First-principles data

| Formula | Symmetry | Case | Functional | Remark | Result |
|---|---|---|---|---|---|
| gaseous GaH2(NEt2) | - | name: (diethylamido)dihydridogallium | binary-encounter-Bethe (BEB) theory on G0W0 levels//ωB97X-D3(BJ) | not checked against measurements | electron energy at the ionization cross section maximum 74 eV |
| non-crystalline Ga-Zn oxide of metal composition Ga:Zn = 1:2 | - | Zn atom (bonded to 4 O; 3.84 Å from the defect) (the lower in coupling of 2 such) at an O vacancy (charge 0; the missing O was bonded to 4 Zn; nearest metals Zn at 1.5 Å, Zn at 1.6 Å, Zn at 1.9 Å, Zn at 2.2 Å and Zn at 3.1 Å) | LAK on r2SCAN geometries | such values missed their lab check; a learned potential made the glass | electric quadrupole interaction constant C_Q(⁶⁷Zn) 24.6 MHz |
| an extra Sn atom in amorphous W36Si14N50 | - | relaxed from the largest voids, mean over sites | PBEsol on r2SCAN geometries | the same calculation in r2SCAN missed its lab check; a learned potential made the glass; an estimate, as the glass settled further at some sites; other atoms move most in some hops; some hops don't start from their lowest state; single hops understate the barrier to diffusion | E_sol at the TS of the minimum-barrier hop (vs. bulk Sn) 2.97 eV |
| bare Mo(110) | - | C atom (in CH3; bonded to 3 H, and to 3 Mo of the surface) of reacted SiMe3F (split into C2H6FSi (on Mo) and CH3 (on Mo)), coverage 0.89 per nm² | r2SCAN+rVV10 | other products may be lower | shortest C-H bond distance 1.09 Å; maximum bond distance r_max(C–H) 1.14 Å; min. C-Mo bond length (to surface) 2.36 Å; distance from C to the farthest surface Mo atom bonded to it 2.38 Å; height above the topmost non-hydrogen atom of the adsorbate-free surface 1.8 Å |
| (-111) HfF₄ | - | reaction Hf* + 4 F* + 4 Al(CH3)3(g) → Hf vacancy + Hf(CH3)4(g) + 4 AlF(CH3)2(g) at a top Hf atom (originally bonded to 6 F), simulation cell with a 1.78 nm² cross-section parallel to the surface | ωB97M-V//r2SCAN+rVV10 | r2SCAN+rVV10 missed its lab check on which materials etch | overall ΔE per removed atom 4.07 eV |
| monoclinic HfO2 | P21/c | C on O's site next to Sn on Hf's site, charge +1, spin 1/2, on the O site with 3 Hf at a mean 2.08 Å, about C1 symmetry, nucleus: Hf with 6 O at 2.04 to 2.17 Å and 1 C at 2.33 Å, 2.33 Å from the atom with the most spin | PBEsol on HSE06 geometries | this charge is never the stable one; the isotropic part lacks core polarization | ¹⁷⁷Hf Fermi contact hyperfine interaction 5.17 MHz; ¹⁷⁷Hf dipolar HFC A_dip (A∥ = A_iso + 2A_dip) 9.94 MHz |
| titanium aluminum nitride Ti₂AlN | P6₃/mmc | B bound to the N vacancy, B adjacent to 6 Ti | RPBE on rescaled r2SCAN geometries | not checked against measurements | interstitial B–vacancy binding energy without zero-point correction (positive = attractive) 2.84 eV; trapping energy of interstitial boron at the vacancy (positive if trapping is favourable, including r2SCAN zero-point energy) 2.79 eV |
| MoI* → Mo* + I* step on Si-terminated Mo₃Si(110) carrying a preadsorbed silicon density of 11.8 per nm² | - | 1.35 nm² of surface per periodic cell | rev-vdW-DF2 | this method puts whole depositions too far uphill; the surface itself rearranges | energy of reaction with all species adsorbed separately 0.32 eV |
| non-crystalline Ga-Zn oxide of metal composition Ga:Zn = 5:1 | - | Ga atom (bonded to 4 O; 3.00 Å from the defect) at an O vacancy with one H 2.4 Å away (charge -1; as H on metal; the missing O was bonded to 3 Ga; the metals nearest to the vacant site are Ga at 1.5 Å, Ga at 1.7 Å, Ga at 2.1 Å, Ga at 3.1 Å and Zn at 3.4 Å) | LAK on r2SCAN geometries | such values missed their lab check; a learned potential made the glass; metals trap two of the electrons | ⁷¹Ga quadrupole coupling constant (C_Q) -18.7 MHz |
| diamond (110) (H-terminated apart from the reacting site) | - | reaction H(g) + NH2* → NH* + H2(g) (abstraction by a radical) at a surface C atom, H bonded to a neighbouring C, A = 1.07 nm² per cell | r2SCAN+rVV10 | - | transition-state interatomic distance of the H–H bond made in the reaction 0.99 Å; TS bond length of the N–H bond that is cleaved 1.23 Å; lower bound on ν_imag at the transition state 1236 1/cm |
| P diffusion along the coincidence interface of Ru(0001) with O-terminated α-quartz SiO2(0001) | - | 13:4 heterointerface supercell, azimuthal angle 13.9°, misfit strain of -0.9% and -0.9% accommodated in SiO₂ | PBEsol | the same calculation in r2SCAN missed its lab check; an idealized interface | diffusion activation energy along [2-1-10], including any defect formation 2.59 eV; diffusion activation energy along [01-10], including any defect formation 2.59 eV; change in diffusion activation energy from bulk to boundary (direction of lowest activation energy) -1.37 eV; activation energy of the triple product sδD_gb minus that of bulk diffusion (easiest direction) -3.23 eV |
| a single Pb adatom on Rh(110) | - | - | transition-state theory on RPBE with PBEsol's prefactor | the same calculation in r2SCAN+rVV10 missed its lab check on barriers | jump rate per path in the next-easiest direction after the easiest at 25 °C 0.00073 s⁻¹; jump rate per path in the next-easiest direction after the easiest at 100 °C 0.86 s⁻¹; jump rate per path in the next-easiest direction after the easiest at 250 °C 2700 s⁻¹; jump rate per path in the next-easiest direction after the easiest at 400 °C 240000 s⁻¹ |
| the transition state for diffusion of H into the Ru(10-11) surface | - | the most weakly bound atom of an adsorbed layer of 15.1 H atoms/nm² (10 per cell), with the others left on the surface, between its most stable site up to 2.15 Å deep and that 2.15 to 4.3 Å deep | rev-vdW-DF2 | - | perpendicular height of hydrogen measured from the outermost atoms of the clean surface -1.36 Å; nearest-neighbor H–Ru distance 1.65 Å; minimum separation between this H and the remaining H adatoms 2.90 Å; q_Bader(H) -0.19 e |
| intermediate in the aqueous cleavage of the Si-C bond of Si(CH3)(OH)2-CH3 (a cluster model of a low-k organosilicate) by F⁻ | - | 3 further explicit waters, etchant at 1 mol/L, associative path; at this point: adduct | B3LYP-D4/C-PCM | - | interatomic distance r(Si-C) for the bond to the departing group 1.885 Å; internuclear separation R(Si–F) of the new bond 1.807 Å; angle subtended at the central atom by the added group and the leaving group 93 ° |
| cubic BN | - | vanadium replacing B, charge +1, spin 1/2, about D2d symmetry, nucleus: B with 4 N at 1.53 to 1.57 Å, 2.63 Å from the atom with the most spin, mean of 8 alike | HSE06 | in a test radical the isotropic part was over 25% off the all-electron value | boron-11 hyperfine tensor eigenvalue closest to zero 9.40 MHz; intermediate-magnitude principal value of the ¹¹B hyperfine tensor 9.86 MHz; ¹¹B principal hyperfine component Azz (largest in magnitude) 14.7 MHz; core polarisation term of the ¹¹B isotropic HFCC -0.70 MHz |
| B substituted at the Ta position in non-crystalline Ru₃₇Ta₃₇N₂₆ | - | mean across local environments, one per site | PBEsol on r2SCAN geometries | not checked against measurements; a learned potential made the glass; some hops differ from the host atom's; only 1 site gave a value; sites were chosen for an easy hop of the host's atom | solute–vacancy binding energy for an adjacent Ta vacancy (positive = attraction) 0.86 eV; activation energy of the vacancy hop relative to that of Ta itself (difference in barriers minus vacancy binding) -2.04 eV |
| gaseous ScEt2(NH2) | - | name: amidodiethylscandium | ωB97M-V//ωB97X-D3(BJ) | - | Sc 4s character of the added electron's orbital after structural rearrangement of the anion 35 %; Sc 3d character of the added electron's orbital after structural rearrangement of the anion 28 %; fraction of the rearranged anion's excess-electron orbital lying outside the occupied free-atom shells 31 %; root-mean-square radius of the orbital occupied by the excess electron in the rearranged anion 2.6 Å |
| Zn₂SnO₄ (P₄₁₂₂) doped with 1.5×10^21 cm^-3 Si on Zn sites (6.25% substitution) | - | ordered array of neutral impurities, 4 nearest-neighbor O, pure host's r2SCAN lattice, local symmetry 2, spin-orbit coupling neglected | TASK on r2SCAN geometries | not checked against measurements; another form is close in energy, and other methods may prefer it | Fermi level relative to the conduction band minimum 1.769 eV |
| Pca2_1 HfO₂ (111) slab in vacuum (6 cation layers) | - | P along c, 1 × (+OH⁻ positive face, +H⁺ negative face), 2 Al-for-Hf substitution and 1 V_O per 45 Å² surface cell, dopants in the inner middle layers | LDA on r2SCAN+rVV10 geometries | not checked against measurements; the doped film is only metastable | solution energy E_sol with respect to α-alumina and monoclinic HfO₂ 1.402 eV per Al |
| SiO₂ on (1-100) 4H-SiC | - | Si atom (bonded to 4 O at 1.57 to 1.71 Å; 3.2 Å from the defect's centre; 2.0 Å into the amorphous SiO2 from the interface) at a Si dangling bond (backed by three C) (charge +1; 0.6 Å into the 4H-SiC from the interface) in a stack | HSE06 | one small model of the interface | net charge on Si from ground-state IAO population analysis 1.80 e |
| amorphous phase of In-Ga-Zn-O with 2:3:1 cation stoichiometry | - | 36 Ga atoms, pristine structure from quench run 3 | r2SCAN | not checked against measurements; a learned potential made the glass | one-sigma scatter of initial-state 1s BE shifts among Ga atoms 0.27 eV; most negative initial-state Ga 1s XPS chemical shift from the mean binding energy -0.58 eV; maximum initial-state Ga 1s binding-energy shift relative to the mean over these atoms 0.55 eV |
| anatase TiO₂ co-doped with 3 P and 1 Li on Ti sites per 16 formula units | - | lowest-energy config. found, stress σ = 0, s.g. P1, ideal anatase axes a ≤ b | PBEsol | the same calculation in r2SCAN+rVV10 missed its lab check | soft-mode frequency (E ∥ a) 102 1/cm; soft TO mode frequency for E ∥ b 295 1/cm; soft phonon frequency for polarization along c 305 1/cm; relative contribution of the soft mode to the lattice dielectric constant along a 0.10; soft-mode fraction of the ionic dielectric constant along b 0.10; proportion of the ionic dielectric response along c arising from the soft phonon 0.06 |
| amorphous SiO₂ with a surface OH density of 4.1 nm⁻² | - | band of the Si-O stretch of OH bonded to Si (mixed with the bend of OH bonded to Si; motion of the slab's own bonds; the higher in wavenumber of 2 such; one mode per cell) at the reacting site before the step O-H* + SiMe3(OEt) → O-SiMe2(OEt)* + CH4, cell covering 1.5 square nanometres | r2SCAN+rVV10 | such values missed their lab check in r2SCAN+rVV10; one small patch, and a learned potential made the glass | ω_harm 1063 1/cm |
| gas-phase dissociation GeCl3(dmae)⁺ (rearranged) → GeCl3 + dmae⁺ (rearranged) | - | dmae: 2-dimethylaminoethoxo | ωB97M-V//ωB97X-D3(BJ) | not checked against measurements | E_diss at 0 K 0.65 eV |
| Mo-Al compound Mo₃Al | Pm-3n | interstitial P, p(P2) = 1 bar, compound formation neglected | RPBE on rescaled r2SCAN geometries | not checked against measurements | base-10 logarithm of the solid solubility of phosphorus at 100 °C in atoms per matrix atom -50.4; base-10 logarithm of the solid solubility of phosphorus at 400 °C in atoms per matrix atom -29.9; base-10 logarithm of the solid solubility of phosphorus at 800 °C in atoms per matrix atom -20.4 |
| product-side complex on the gas-phase ligand-exchange pathway from RhF₆ + In(CH₃)₃ to Rh(CH₃)F₅ + In(CH₃)₂F | - | spin multiplicity 4 | PW6B95-D3(BJ)//ωB97X-D3(BJ) | not checked against measurements | enthalpy at 298 K with respect to the infinitely separated reactants -484.9 kJ/mol |
| zinc telluride ZnTe | F-43m | vacancy-Al pair (V_Zn–Al_Zn), charge -1, Cs symmetry, local vibrational mode: the 3rd highest of 3 | r2SCAN | - | harmonic vibrational wavenumber 289 1/cm; harmonic vibrational frequency (64-site supercell, single k-point) 289 1/cm |
| zirconium nitride ZrN | Fm-3m | Ge replacing N | RPBE on r2SCAN geometries | not checked against measurements | solution energy of Ge relative to bulk Ge and N₂ 5.34 eV |
| amorphous In-Ga oxide (In:Ga = 1:2) | - | O atom (bonded to 3 Ga at 1.89 to 1.93 Å), defect-free, quenched sample 4 | HSE06 on r2SCAN geometries | such values missed their lab check; a learned potential made the glass | oxygen-17 quadrupolar coupling C_Q 6.30 MHz |
| clean monoclinic ZrO₂(-111) surface | - | Cl atom (bonded to Al, and to Zr of the surface) of intact adsorbed AlMe2Cl, at a coverage of 0.75/nm² | r2SCAN ΔSCF on r2SCAN+rVV10 geometries | its lab check passed, but had no case like this | Cl 2p3/2 BE (vs. E_vac of the adsorbate-free surface, one-point calibration to experiment) 204.09 eV |
| SiCH₃(a) → CH₃(a) + Si(a) step on the Ti₅Si₃(0001) slab with a terminating layer of Si and Ti atoms | - | - | optB88-vdW//rev-vdW-DF2 | not checked against measurements; the program warned about an electronic state | energy of reaction with all species adsorbed separately -0.54 eV |
| amorphous phase of In-Ga-Zn-O with 1:1:2 cation stoichiometry | - | O atom (bonded to 1 Ga and 3 Zn; 3.96 Å from the defect) at interstitial H (charge -1; as H on metal; nearest metals Zn at 1.6 Å, Zn at 1.9 Å, Ga at 2.5 Å, Zn at 2.6 Å and Ga at 3.0 Å) | r2SCAN | not checked against measurements; a learned potential made the glass; usually not the lowest form at this charge; without the cell's charged background, about 0.2 eV higher per unit of positive charge; with the core hole its sign may differ | initial-state O 1s core-level shift (CLS) from the mean O binding energy in the defect-free film 0.04 eV; initial-state O 1s core-level binding energy shift relative to the same atom in the defect-free structure -0.11 eV |